Simulation summary

a single Co adatom on Ru(0001) with Cr in a quarter of its top layer was studied in PBEsol (remark: the added element's arrangement is assumed), where its closest Ru separation at the diffusion saddle point (lowest-barrier hop) equals 2.29 Å, its zTS − z_top(clean) for the lowest-barrier hop equals 1.78 Å, its Bader charge at the transition state for the most favourable hop equals 0.09 e and its adatom spin moment magnitude (Hirshfeld) at the lowest-barrier hopping saddle point equals 1.93 μ_B.